{"formula": "TaNbMoC2", "sg": "R3m", "xc": "PBE", "DOS within ~0.2 eV of EF [states/eV per atom]": 0.512}